DD-PBE0 on HSE06 geometries predicts that Cu on B's site in BN (space group F-43m) (charge -1, spin 1/2, about Cs symmetry) has a total spin population on the B atoms of 0.01 electrons, a total spin population on the Cu atoms of 0.60 electrons and a total spin population on the N atoms of 0.39 electrons.